| Compound | Case | Theory | Remark | Result |
|---|---|---|---|---|
| amorphous HfO2 with 6.7 OH/nm² | (cyclopentadienyl)tris(dimethylamido)hafnium adsorbed on a full inhibitor layer of hexafluoroacetylacetone (enol) (bound by Hhfac + OH* → C5HO2F6* + H2O; 2.5 per nm²), 1.19 nm² periodic slab, gas held at 10 Pa | transition-state theory on rev-vdW-DF2//r2SCAN+rVV10 | not checked against measurements; one patch of a glass that a learned potential made; with estimated vibrations | log10(θ) at adsorption-desorption equilibrium for the intact molecule, 250 °C, reactions ignored -10.3 |
| Si32P4O74 model of phosphosilicate glass with one phosphorus atom per eight silicon atoms | reaction Si-O + H2O → Si-OH + H-O of one molecule with one Si-O bond, one representative site, d(Si–O) = 1.62 Å, ∠Si–O–Si = 148°, attacked Si bound to 4 O, leaving O to 2 Si | r2SCAN on r2SCAN+rVV10 geometries | not checked against measurements; the glass is a bond-switching model | encounter complex energy relative to the infinitely separated molecule and glass -0.05 eV |
| amorphous Ta2O5 with 4.7 OH/nm² | reaction [C2H5O]* + Hf(NMe2)4 → NMe2* + [C2H5O]Hf(NMe2)3 (Hf(NMe2)4 = tetrakis(dimethylamido)hafnium) at a full inhibitor layer of ethanol (bound by EtOH + OH* → C2H5O* + H2O; 4.7 per nm²), 1.27 nm² periodic slab, gas held at 10 Pa | transition-state theory on r2SCAN+rVV10 | not checked against measurements; from a constrained structure, not a true saddle; in the adsorbed product the ligand only bridges to the surface; one patch of a glass that a learned potential made; the products lie above the transition state; the slab has a lower form; with estimated vibrations | log10 of the net turnover frequency in s⁻¹ at 150 °C, neglecting competing reactions -4.5; log10 of the net turnover frequency in s⁻¹ at 250 °C, neglecting competing reactions -4.9; log10 of the net turnover frequency in s⁻¹ at 350 °C, neglecting competing reactions -5.2 |
| B at an interstitial site of the Σ5 (210)[001] symmetrical tilt boundary in CsCl-structured NiAl | Γ = 1/0.73 atoms/nm² | RPBE | not checked against measurements | change in Griffith work of interfacial separation per solute atom (Rice-Wang, negative if embrittling), solute at the energetically preferred site on either fracture surface -0.08 eV |